Calculated properties

P42/nmc HfO2 with Se replacing 3.12% of the anions, stress-free, Hf32O62Se2 cell; r2SCAN+rVV10 (remark: the tetragonal cell is distorted, and is tetragonal only on average); effective coordination number of hafnium 6.2; mean bond distance of Hf to its bonded neighbours 2.127 Å; effective coordination number of oxygen 3.2; mean bond distance of O to its bonded neighbours 2.128 Å; effective coordination number of selenium 3.9; mean bond distance of Se to its bonded neighbours 2.631 Å
polar orthorhombic (Pca21) Hf0.5Zr0.5O2, clamped to the polar phase's (101) plane at -3% biaxial strain, in its own lowest orientation, one quasi-random Hf16Zr16O64 cell; r2SCAN+rVV10; effective coordination number of hafnium 6.7; mean bond distance of Hf to its bonded neighbours 2.110 Å; effective coordination number of zirconium 6.8; mean bond distance of Zr to its bonded neighbours 2.123 Å; effective coordination number of oxygen 3.4; mean bond distance of O to its bonded neighbours 2.115 Å